Calculated properties

harmonic transition-state theory on RPBE//rev-vdW-DF2 gives surface AlH(CH3)2 splitting into AlH(CH3) and CH3, all adsorbed, on Al/Co-terminated CoAl(110) precovered with 3.3 CH2CHCH2 per nm² (simulation cell of 0.91 nm² in the surface plane) (remark: the saddle has no imaginary mode on a rigid slab; the barrier may be too low, as DFT didn't follow the whole path) a log10 k_fwd (s⁻¹) at 200 °C of -0.2, a log10 k_fwd (s⁻¹) at 300 °C of 2.0, a log10 k_fwd (s⁻¹) at 400 °C of 3.6, a log10 of the reverse rate coefficient in s⁻¹ per surface site at 300 °C, for unit coverages of the reacting species of -5.3 and a log10 of the reactive sticking coefficient at 300 °C, neglecting site blocking by the layer of -6.9.
r²SCAN gives a Ga atom (bonded to 4 O; 3.91 Å from the defect) (the lower in coupling of 2 such) at an O vacancy (charge +2; the missing O was bonded to 3 Ga; nearest metals Ga at 1.9 Å, Ga at 1.9 Å, Ga at 2.0 Å, Ga at 3.5 Å and Ga at 3.6 Å) in a-InGaO (In:Ga = 1:5) (remark: such values missed their lab check; a learned potential made the glass) a ⁷¹Ga quadrupole coupling C_Q (eQV_zz/h) of -15.8 MHz and a quadrupolar asymmetry parameter η_Q of 0.71.
a mean-field microkinetic model on rev-vdW-DF2 (worse than guessing on published processes) predicts that thermal ALD NiSi grown on (010) NiSi terminated by both Ni and Si (b < a < c) with Ni(Me-amd)2 and SiH4 dosed in that order (doses: 10 Pa for 2 s then 100 Pa for 10 s, with 5 s purges, Me-amd: N,N'-dimethylacetamidinate) (remark: this model missed its lab check; growth from the precursor alone may be false; the precursor already loosens a ligand as it lands; the model has no sink for the precursor's carbon, so any that stays limits growth; saturation is unsure, as dense layers rebuild the surface; by-products leave only because the model's crowding weakens their binding; unlimited, CVD-like growth from an endless supply of gas, off the film's composition, with solid C favoured; the amount may depend on the film's assumed reach) has a net Ni atom uptake per ALD cycle at 200 °C of 40 atoms/nm² and a net Si atom uptake per ALD cycle at 200 °C of 79 atoms/nm².
PBEsol on r²SCAN+rVV10 geometries predicts that a free-standing wurtzite (P6_3mc) ZnO(10-10) slab with 6 cation layers (2×1 lateral cell (34 Å²), no adsorbates, 1 substitutional Be at Zn sites, dopants in cation layer 1 from the surface) (remark: the same calculation in r2SCAN+rVV10 missed its lab check) has a Be segregation energy relative to the film center, negative when favorable of -0.235 eV per Be.
PBE0-D3(BJ)//ωB97X-D3(BJ) predicts that the gas-phase dissociative ionization e⁻ + IrCp(CO)(thf) → IrCp(CO) + THF⁺ + 2 e⁻ (thf: tetrahydrofuran) (remark: not checked against measurements; a ground state's spin is unsure) has a minimum energy thermochemically required for the reaction at 0 K of 10.14 eV.
r²SCAN predicts that an O atom (neighbours Zn at 1.93 Å (which has 4 O), Zn at 1.97 Å (4 O), Zn at 1.97 Å (4 O), In at 2.20 Å (5 O); 2.74 Å from the defect) at an O vacancy (charge 0; the missing O was bonded to 2 In and 2 Zn; nearest metals Zn at 1.7 Å, In at 2.1 Å, In at 2.1 Å, Zn at 2.7 Å and Zn at 3.3 Å) in amorphous In-Zn oxide (In:Zn = 1:2) (remark: not checked against measurements; a learned potential made the glass; it may ionize in a larger cell; with the core hole its sign may differ) has an O 1s BE shift (initial state only) vs. mean O BE of the defect-free film of 0.32 eV and an O 1s BE shift (initial state only, same atom, defective minus pristine) of 0.36 eV.
r²SCAN on r²SCAN+rVV10 geometries predicts that a C atom (in C6H14N; bonded to H, N and 2 C; one of 2 alike) of the adsorbed product of the step SiH3* → SiH2* + H* (earlier: SiH3(NiPr2) dissociates at its bond to NiPr2) on bare wurtzite ZnO(10-10) (coverage 0.75 per nm²) (remark: the product may have lower forms) has a Bader charge on C in the ground state of 0.35 e, a final-state partial charge on C from Bader analysis, including the charge of the core hole of -0.74 e, a Bader electrons gained by the adsorbate upon core-hole creation (overestimates the charge transfer) of 0.21 and a highest minus lowest initial-state C 1s core-level shift (CLS) among like atoms of 0.19 eV.
LAK with a full core hole on r²SCAN geometries predicts that an O atom (neighbours Ga at 1.87 Å (which has 4 O), Ga at 1.97 Å (5 O), Ga at 1.99 Å (5 O)) in Ga2O3 with an amorphous structure (sample 1, generated by quenching, no defect introduced, smeared by 1 eV, energy axis anchored to the peak position measured for ZnO) (remark: such values missed their lab check; a learned potential made the glass) has an O K-edge absorption onset at a cross section of 0.25 Mb of 532.43 eV, a center of gravity of the O K-edge absorption from 528 to 548 eV of 538.80 eV, an O K-edge XANES peak energy (peak 1 of 3) of 534.9 eV, an energy of the 2nd of 3 maxima in the oxygen K-edge X-ray absorption spectrum of 539.2 eV and an energy position of peak 3 of 3 in the O K-edge absorption spectrum of 541.6 eV.